HSE06 run on triclinic TaV5Nb (space group P-1) finished: calculated electronic band gap = 0.00 eV
HSE06 run on orthorhombic La4PAs3 (space group Cmmm) (remark: doubtful: the gap is so narrow that the bands may be crossed or inverted) finished: calculated electronic band gap = 0.04 eV
HSE06 run on (1 1 0) monoclinic Ba2Sn3O8 surface (space group C2/m), slab thickness = 11.4 Å finished: calculated electronic band gap = 3.60 eV
HISS run on orthorhombic K2NaLi3Ni2O4 (space group C222) (remark: doubtful) finished: calculated electronic band gap = 4.06 eV